First-principles data

α-cristobalite SiO2(101) with 4.9 single silanols per nm², band of the Si-O stretch of OH bonded to Si (mixed with the bend of OH bonded to Si; the lower in wavenumber of 2 such; one mode per cell) at the reacting site after the step O-HfCl3* + H2O → O-HfCl2(OH)* + HCl (earlier: HfCl4 binds at O-H and loses Cl as HCl), 1.6 nm² cell / r2SCAN+rVV10 (remark: such values missed their lab check in r2SCAN+rVV10; the product may have lower forms) / harmonic vibrational wavenumber ν̃ 926 cm-1